adsorbate-free In2O3(111) in the bixbyite structure, surface In atom (bonded to 5 O, and to O of the adsorbate; 0.9 Å below the adsorbate-free surface's top heavy atom) beside intact adsorbed acetic acid, coverage 0.56 × 10¹⁴ cm⁻²
functional: r2SCAN+rVV10
remark: at best metastable, as a reacted form is lower
shortest bond length In-O: 2.14 Å
longest bond length In-O: 2.41 Å
bond length In-O (to the adsorbate): 2.09 Å